Computed values

Formula, Symmetry, Method, Result
Na3Al(BO3)2, "P-3, No. 147", r2SCAN, calculated E_g^dir 3.99 eV
Ag5V2Se8, P-42m, PBEsol, atomic volume 26.9 Å^3/atom
ScInSn2, P4/mmm, r2SCAN, B_0 65 GPa
KTiVO5, "Pmn21, No. 31", r2SCAN+rVV10, formation enthalpy -2.80 eV per atom
Cu3ScS3, "R-3, No. 148", r2SCAN+rVV10, formation enthalpy -0.95 eV per atom
MoSeS, P-3m1, r2SCAN+D4, calculated E_g^dir 1.00 eV
palladium trichloride, "C2/m, No. 12", HSE06, calculated E_g^dir 0.30 eV
KTaS3, "Pna21, No. 33", HSE06, calculated band gap 0.78 eV
ErPdZn, "P-62m, No. 189", PBE, mass per unit volume 9.65 g cm⁻³; decomposition energy ΔE_d (compound minus competing phases) 6 meV/atom; total DOS at the Fermi energy 0.72 per eV per atom
Y2AlO3Cl3, C2/m, r2SCAN+D4, atomic volume 17.9 Å^3/atom
Ta5B4C, Pmmn, PBE, atomic volume 11.4 Å^3/atom
ThFe2Co3, "P6/mmm, No. 191", r2SCAN, mass per unit volume 9.81 g cm⁻³; decomposition energy ΔE_d (compound minus competing phases) 106 meV/atom; cohesive energy 4.99 eV per atom; total DOS at the Fermi energy 0.56 per eV per atom